Computed values

Task: estimate the HISS result for O interstitial near the amorphous HfO₂/amorphous InGaZn₄O₇ interface (interface 1, depth 4.3 Å into a-HfO₂, CN(Hf) = 2 and CN(O) = 1 for charge +2, CN(Hf) = 3 for charge -2) (remark: one site in one model; not converged with the cell's size; the same calculation in HSE06 missed its lab check).
Answer: spacing of the (q/q−1) and (q+1/q) charge transition levels, U_eff = ε(q/q−1) − ε(q+1/q), at q = +1 0.46 eV, spacing of the (q/q−1) and (q+1/q) charge transition levels, U_eff = ε(q/q−1) − ε(q+1/q), at q = 0 1.42 eV and spacing of the (q/q−1) and (q+1/q) charge transition levels, U_eff = ε(q/q−1) − ε(q+1/q), at q = -1 -1.04 eV

Q: What does a collision-limit estimate on CCSD(T)//PBE0-D3(BJ) give for the gas-phase reaction AlPhCl2 → AlCl2 + Ph (remark: not checked against measurements)?
A: The maximum possible log10 k∞ at 200 °C, k∞ in s⁻¹ is -24.0, the maximum possible log10 k∞ at 300 °C, k∞ in s⁻¹ is -16.4 and the maximum possible log10 k∞ at 400 °C, k∞ in s⁻¹ is -11.1.

Q: What does scalar-relativistic PBE0 give for a free pair of neutral hydrogen and manganese atoms (most stable electronic state found, E = 0 for the dissociated atoms) (remark: not checked against measurements)?
A: The interatomic potential at 1.2 Å is 0.018 eV and the interatomic potential at 1.3 Å is -0.792 eV.

Q: What does r2SCAN give for polar orthorhombic (Pca21) HfO₂ ((111)-oriented film, +3% biaxial strain) (remark: not checked against measurements)?
A: The cell parameter a is 5.326 Å, the cell parameter b is 5.095 Å and the lattice constant c is 5.105 Å.

Q: What does transition-state theory on RPBE with r²SCAN+rVV10's prefactor give for a single Mo adatom on Cu(100) with Ag in a quarter of its top layer (remark: not checked against measurements; the adatom is metastable, as it's lower once it enters or rearranges the surface; the added element's arrangement is assumed)?
A: The hop frequency per pathway in the easiest direction at 25 °C is 370000 s⁻¹, the hop frequency per pathway in the easiest direction at 100 °C is 9.2e+06 s⁻¹, the hop frequency per pathway in the easiest direction at 250 °C is 3.7e+08 s⁻¹ and the hop frequency per pathway in the easiest direction at 400 °C is 2.8e+09 s⁻¹.

Q: What does optB88-vdW//rev-vdW-DF2 give for the reaction CH3CHCH* → CH3CCH* + H* on Si-terminated Mo3Si(110) (remark: not checked against measurements)?
A: The reaction energy relative to isolated adsorbed species, without coadsorbate interactions is 0.38 eV.

Q: What does RPBE on r²SCAN geometries give for molybdenum in place of an hafnium atom in amorphous Hf₄₁Si₁₁N₄₈ (averaged over sites) (remark: not checked against measurements; a learned potential made the glass; the electronic state varies in some hops; some hops differ from the host atom's; sites were chosen for an easy hop of the host's atom)?
A: The vacancy-assisted diffusion activation energy measured from the Hf self-diffusion value (difference of migration barriers, less the binding to the vacancy) is 0.20 eV.

Q: What does r²SCAN+rVV10//rev-vdW-DF2 give for H atom transfer from adsorbed HCN to the Si-terminated (112) surface of tetragonal WSi₂, leaving CN* (remark: not checked against measurements; the surface itself rearranges)?
A: The reaction energy relative to isolated adsorbed species, without coadsorbate interactions is 0.04 eV.